Q: What does AM05 give for Y<sub>2</sub>SeO<sub>6</sub> (#121) (-1% biaxial strain in the (110) plane)?
A: The conduction-band effective mass is 0.78 m_0.

Task: estimate the PET-OMAD-S (machine-learned potential) result for Mg<sub>2</sub>AgAlTe<sub>4</sub> (#121) (-0.5% biaxial strain in the (100) plane).
Answer: energy relative to the unstrained structure 0.185 meV atom⁻¹ and average in-plane stress (tensile positive) -0.202 GPa